1. BiCaO3(10-1) (space group No. 14), top layer O, then O and O, from the bulk band edges: HSE06 E_vac − E_CBM 3.73 eV